Simulation summary

DFT (LDA) predicts that GeSi8C in Imm2 has a mean atomic volume of 17.5 Å³/atom.